Relaxed structures from a DFT study of WCl5 adsorbed on bare Al(111)

They can include metastable forms and reference structures, such as a clean host or a free molecule. Learned potentials proposed many of the starting structures, and made any amorphous part.

A slab (Al64Cl5W, net moment 1 μB), relaxed in rev-vdW-DF2 with the first 32 atoms held:
70
Lattice="11.4311 0 0 -5.7155 9.8996 0 0 0 28.3724" pbc="T T F"
Al 0 1.65 5.066
Al 2.857 1.65 5.066
Al 5.716 1.65 5.066
Al 8.573 1.65 5.066
Al -1.429 4.125 5.066
Al 1.429 4.125 5.066
Al 4.286 4.125 5.066
Al 7.145 4.125 5.066
Al -2.857 6.6 5.066
Al 0 6.6 5.066
Al 2.857 6.6 5.066
Al 5.716 6.6 5.066
Al -4.286 9.075 5.066
Al -1.429 9.075 5.066
Al 1.429 9.075 5.066
Al 4.286 9.075 5.066
Al 1.429 0.825 7.4
Al 4.286 0.825 7.4
Al 7.145 0.825 7.4
Al 10.002 0.825 7.4
Al 0 3.3 7.4
Al 2.858 3.3 7.4
Al 5.716 3.3 7.4
Al 8.573 3.3 7.4
Al -1.429 5.775 7.4
Al 1.429 5.775 7.4
Al 4.286 5.775 7.4
Al 7.145 5.775 7.4
Al -2.857 8.249 7.4
Al 0 8.249 7.4
Al 2.858 8.249 7.4
Al 5.716 8.249 7.4
Al 0.015 0.02 9.721
Al 2.87 0.007 9.743
Al 1.424 2.501 9.734
Al 4.273 2.48 9.732
Al 7.142 2.474 9.742
Al 10.003 2.466 9.73
Al 0.052 4.94 9.737
Al 2.853 4.939 9.698
Al -2.828 4.993 9.739
Al 5.728 4.957 9.719
Al -4.257 7.417 9.739
Al 4.32 7.437 9.691
Al -1.453 7.455 9.742
Al 1.449 7.466 9.71
Al 2.835 9.893 9.737
Al -0.019 9.867 9.816
Al 0.041 6.61 11.921
Al 2.951 6.617 11.941
Al -1.449 4.061 12.002
Al 4.307 9.069 12.04
Al 8.565 1.6 12.091
Al 0.01 1.672 12.096
Al 5.737 1.697 12.062
Al 2.818 1.766 12.066
Al 4.288 4.159 12.082
Al 7.181 4.151 12.065
Al 5.803 6.606 12.066
Al -4.278 9.095 12.055
Al 1.406 4.206 12.341
Al -2.675 6.71 12.416
Al 1.36 8.996 12.459
Al -1.486 9.277 12.525
W -0.44 7.527 14.328
Cl 0.82 5.298 14.492
Cl -2.607 6.343 14.673
Cl 1.697 8.741 14.714
Cl -1.638 9.62 14.859
Cl -0.329 7.278 16.686

A slab (Al64Cl5W, net moment 0.9 μB), relaxed in vdW-DF2 with the first 32 atoms held:
70
Lattice="11.5698 0 0 -5.7849 10.0198 0 0 0 28.7168" pbc="T T F"
Al 0 1.67 5.128
Al 2.892 1.67 5.128
Al 5.785 1.67 5.128
Al 8.678 1.67 5.128
Al -1.446 4.175 5.128
Al 1.446 4.175 5.128
Al 4.338 4.175 5.128
Al 7.231 4.175 5.128
Al -2.892 6.68 5.128
Al 0 6.68 5.128
Al 2.892 6.68 5.128
Al 5.785 6.68 5.128
Al -4.338 9.185 5.128
Al -1.446 9.185 5.128
Al 1.446 9.185 5.128
Al 4.338 9.185 5.128
Al 1.446 0.835 7.49
Al 4.338 0.835 7.49
Al 7.231 0.835 7.49
Al 10.124 0.835 7.49
Al 0 3.34 7.49
Al 2.892 3.34 7.49
Al 5.785 3.34 7.49
Al 8.678 3.34 7.49
Al -1.446 5.845 7.49
Al 1.446 5.845 7.49
Al 4.338 5.845 7.49
Al 7.231 5.845 7.49
Al -2.892 8.349 7.49
Al 0 8.349 7.49
Al 2.892 8.349 7.49
Al 5.785 8.349 7.49
Al 2.893 5.013 9.735
Al 2.892 0.041 9.8
Al 4.251 2.51 9.787
Al 1.392 2.564 9.789
Al 5.807 4.993 9.753
Al -4.195 7.517 9.798
Al 4.429 7.57 9.802
Al 5.743 10.017 9.816
Al 7.258 2.424 9.86
Al 10.096 2.481 9.92
Al -2.792 5.026 9.925
Al 0.046 5.043 9.947
Al 1.528 7.582 9.922
Al -0.025 9.964 9.875
Al -1.366 7.504 10.329
Al 8.644 0.012 10.45
Al 3.245 6.542 12.033
Al 5.563 1.723 12.114
Al 4.252 4.117 12.127
Al 7.057 4.117 12.128
Al 6.123 6.641 12.059
Al 2.624 1.89 12.154
Al -4.026 9.218 12.175
Al -0.104 1.404 12.264
Al 0.544 6.721 12.423
Al 4.688 8.9 12.425
Al 9.543 3.299 12.67
Al 0.639 4.023 12.816
Al -1.732 8.101 13.055
Al 8.75 0.794 13.219
Al 2.464 8.253 13.948
Al 0.344 9.916 13.916
Cl -2.366 6.681 14.767
Cl 0.732 4.841 15.049
W 0.08 7.421 15.132
Cl 2.519 7.68 16.115
Cl -0.356 9.85 16.078
Cl -0.405 6.782 17.413

A slab (Al64), relaxed in vdW-DF2 with the first 32 atoms held:
64
Lattice="11.5698 0 0 -5.7849 10.0198 0 0 0 28.7168" pbc="T T F"
Al 0 1.67 5.128
Al 2.892 1.67 5.128
Al 5.785 1.67 5.128
Al 8.678 1.67 5.128
Al -1.446 4.175 5.128
Al 1.446 4.175 5.128
Al 4.338 4.175 5.128
Al 7.231 4.175 5.128
Al -2.892 6.68 5.128
Al 0 6.68 5.128
Al 2.892 6.68 5.128
Al 5.785 6.68 5.128
Al -4.338 9.185 5.128
Al -1.446 9.185 5.128
Al 1.446 9.185 5.128
Al 4.338 9.185 5.128
Al 1.446 0.835 7.49
Al 4.338 0.835 7.49
Al 7.231 0.835 7.49
Al 10.124 0.835 7.49
Al 0 3.34 7.49
Al 2.892 3.34 7.49
Al 5.785 3.34 7.49
Al 8.678 3.34 7.49
Al -1.446 5.845 7.49
Al 1.446 5.845 7.49
Al 4.338 5.845 7.49
Al 7.231 5.845 7.49
Al -2.892 8.349 7.49
Al 0 8.349 7.49
Al 2.892 8.349 7.49
Al 5.785 8.349 7.49
Al 0.02 0.013 9.787
Al -1.404 2.487 9.842
Al 1.523 2.464 9.82
Al -2.872 5.044 9.848
Al 0.027 4.967 9.837
Al 2.869 5.002 9.781
Al 5.772 5.012 9.832
Al -4.302 7.527 9.826
Al 4.276 7.546 9.811
Al 4.439 2.433 9.893
Al 7.28 2.489 9.932
Al -1.409 7.479 9.879
Al 1.409 7.573 9.898
Al -2.74 10.011 9.894
Al 2.831 10.008 9.895
Al 5.843 0.041 10.792
Al 4.271 4.259 12.138
Al 5.737 6.727 12.125
Al -4.434 9.163 12.144
Al 0.148 1.636 12.159
Al -1.347 4.133 12.236
Al 1.524 4.064 12.166
Al 0.066 6.55 12.239
Al 2.879 6.655 12.166
Al 4.343 9.171 12.17
Al 3.112 1.587 12.324
Al 8.861 1.633 12.269
Al 7.467 4.612 12.337
Al -1.862 8.583 12.391
Al 6.113 2.318 12.55
Al 1.726 9.03 12.949
Al 5.34 0.217 13.863
